Calculated properties

HISS gives MnCoZn2 intermetallic (I4/mmm, no. 139) (at a pressure of 3 GPa) a N(E) within ~0.2 eV of E_F of 0.251 states/eV per atom, a spin polarisation of the electronic states near the Fermi level of -7.52 % and a maximum spin magnetic moment on a single atom of 4.192 Bohr magnetons.

LDA (VWN) gives Ni3Ga intermetallic (Fm-3m, no. 225) a N(E) within ~0.2 eV of E_F of 0.765 states/eV per atom and an avg. Fermi velocity v_F of 3.105 10⁵ m/s.

optB88-vdW predicts that lead mercury sulfide (Pb3HgS4) (P4/mmm, no. 123) has a N(E) within ~0.2 eV of E_F of 0.088 states/eV per atom.

optB86b-vdW gives Pd4Ag2MgZn intermetallic (P4/mmm, no. 123) a N(E) within ~0.2 eV of E_F of 0.271 states/eV per atom.

r2SCAN+SOC predicts that Y3Zn2Ga (P-3m1) (+2.4% biaxial strain in the (0001) plane, other dimensions held) has a N(E) within ~0.2 eV of E_F of 0.734 states/eV per atom, an E_strain of 13.32 meV atom⁻¹ and an average in-plane stress (tensile positive) of 3.708 GPa.

GGA-PBEsol gives RhSn (P213) (at 4.5 GPa) a N(E) within ~0.2 eV of E_F of 0.272 states/eV per atom.

r2SCAN-L gives indium gallium copper oxide (InGaCuO4) (R3m, no. 160) a N(E) within ~0.2 eV of E_F of 0.263 states/eV per atom, a spin polarisation of the electronic states near the Fermi level of -96.41 % and a maximum spin magnetic moment on a single atom of 0.641 Bohr magnetons.

HSE gives Zr2TaVGe2 (Immm) a N(E) within ~0.2 eV of E_F of 0.339 states/eV per atom, a G_VRH of 88.01 GPa, an E_Hill of 223.8 GPa, a Poisson's ratio (Hill) of 0.271, a polycrystalline longitudinal sound velocity of 5.640 km/s and a transverse elastic wave velocity in the polycrystal of 3.160 km/s.

HSE03 predicts that gadolinium palladium silicide (GdPd2Si2) (I4/mmm, no. 139) (under uniaxial strain of -3% in the [001] direction) has a N(E) within ~0.2 eV of E_F of 0.349 states/eV per atom, a spin polarisation of the electronic states near the Fermi level of -2.98 % and a maximum spin magnetic moment on a single atom of 7.099 Bohr magnetons.

LAK predicts that MgYCu2 (P63/mmc) (at 5 GPa) has a N(E) within ~0.2 eV of E_F of 0.678 states/eV per atom.

LDA gives As1 Bi2 P1 Sc4 (P2/m, no. 10) (under biaxial strain of -3% in the (010) plane) a N(E) within ~0.2 eV of E_F of 0.253 states/eV per atom.

GGA-PBEsol gives Ge1 Ir1 Pt1 Si1 (Pm, no. 6) (+1.5% biaxial strain in (010), no Poisson relaxation) a N(E) within ~0.2 eV of E_F of 0.171 states/eV per atom, an E_strain of 9.299 meV atom⁻¹ and an average in-plane stress (tensile positive) of 6.484 GPa.

HSE predicts that B11 TiAg (P4/nmm, no. 129) (under uniaxial strain of +0.8% in the [110] direction) has a N(E) within ~0.2 eV of E_F of 0.280 states/eV per atom, an E_strain of 0.236 meV atom⁻¹ and an applied uniaxial stress (σ > 0 for tension) of 0.636 GPa.

MS1 gives Nb2C (P-3m1) a N(E) within ~0.2 eV of E_F of 0.366 states/eV per atom.

r²SCAN predicts that C1 Ge3 Si3 Zr1 (P3m1, no. 156) has a N(E) within ~0.2 eV of E_F of 0.057 states/eV per atom.

r²SCAN gives Fe3Ge2 (R-3m) (spins parallel) a N(E) within ~0.2 eV of E_F of 0.461 states/eV per atom, a spin polarisation of the electronic states near the Fermi level of -10.56 % and a maximum spin magnetic moment on a single atom of 2.427 Bohr magnetons.